Computed values

Formula, Space group, Functional, Result
Cs2AlTe2I, I-4m2, r²SCAN, volume 40.3 Å³ per atom
HgGaAlGeAs4, P-421m, r²SCAN, magnetic moment 0.00 μB per atom